Within HSE06, a VK2O2F3(101) slab (space group No. 62) (top layer 2 O, then K, from the bulk band edges) is found to have an ionization potential of 7.34 eV.